Simulation summary

- InGaZnO$_4$ with an amorphous structure, O atom (bonded to 2 Ga and 1 Zn; 2.64 Å from the defect) at an O vacancy (charge +2; the missing O was bonded to 2 In and 1 Zn; nearest metals Zn at 2.1 Å, In at 2.2 Å, In at 2.4 Å, Ga at 3.1 Å and Ga at 3.4 Å): r²SCAN (remark: such values missed their lab check; a learned potential made the glass) quadrupole coupling C_Q of ¹⁷O 4.44 MHz, field-gradient asymmetry η 0.39